First-principles data

r2SCAN+rVV10 predicts that the reaction [CHO2]* + MoO2Cl2 → Cl* + [CHO2]MoO2Cl at a full inhibitor layer of HCOOH (bound by HCOOH + OH* → CHO2* + H2O; 4.1 per nm²), less one molecule per cell, on amorphous SiO$_2$ with 4.1 OH/nm² (surface cell area 1.45 nm²) (remark: one patch of a glass that a learned potential made; the slab has a lower form) has a Bader charge of the reacting Si atom at the transition state of 3.29 e, a Bader charge of the reacting O atom at the transition state of -1.32 e, a Bader charge of the reacting Mo atom at the transition state of 2.57 e and a Bader charge of the reacting Cl atom at the transition state of -0.65 e.